Computed values

DFT (r2SCAN) predicts that Ag3Au2Ga3 (space group Cmcm, orthorhombic) has a mean Bader charge (Ag) of 0.04 e, a mean Bader charge (Au) of -0.65 e and a mean Bader charge (Ga) of 0.39 e.

DFT (r2SCAN) gives ordered Sr0.75Ca0.25Mg (space group P4/mmm, tetragonal) a shear modulus of 13.4 GPa, a Young's modulus of 33.4 GPa, a Poisson ratio of 0.25, a density of 2.34 g/cm³, a hydrostatic bulk modulus of 21.9 GPa and a universal anisotropy index of 2.3.